When the Pb_In defect (site 2 of 4) in As₂In₇P₅ (I4̄m2, #119) (sublattice concentration 1/14) is calculated with DFT (r2SCAN), the computed largest gap near EF is 0.277 eV and the computed highest occupied to lowest unoccupied eigenvalue gap is 0.000 eV.